AgBr3Rb in I4/m, V(Br)^× (4-fold site), supercell of 30 atoms | DFT (r2SCAN) | mean outward shift of the defect site's first shell of neighbours -0.037 Å | largest shift of a host atom 0.509 Å
InMg2Ni3 in P63/mmc, V(In)^×, supercell of 36 atoms | DFT (r2SCAN) | mean outward shift of the defect site's first shell of neighbours -0.102 Å | largest shift of a host atom 0.124 Å
Cd7HgS7Se in Cm, V(S)^× (site 4 of 5), supercell of 32 atoms | DFT (r2SCAN) | mean outward shift of the defect site's first shell of neighbours -0.224 Å | largest shift of a host atom 0.780 Å
CrVO4-type O4PV, v(V)^×, supercell of 36 atoms | DFT (r2SCAN) (remark: not the ground state) | mean outward shift of the defect site's first shell of neighbours 0.273 Å | largest shift of a host atom 0.444 Å